HfTi2N4 in #63, neutral helium at an interstitial site (He_i), simulation box of 42 atoms; DFT (PBEsol); density of states within about 0.4 eV of the Fermi level 0.106 states/eV per atom
LaNi2SbN in #63; r²SCAN+rVV10; density of states within about 0.4 eV of the Fermi level 0.640 states/eV per atom